Simulation summary

DFT (PBEsol) gives YScGe4 in #13 (remark: doubtful: the cell and its end members may not have kept one structure) an energy of mixing from YGe2 and ScGe2 in the I41/amd structure of 16.34 meV/atom. r2SCAN meta-GGA predicts that YSc3Ge8 in #21 (remark: doubtful: the cell and its end members may not have kept one structure) has an energy of mixing from YGe2 and ScGe2 in the I41/amd structure of 13.66 meV/atom.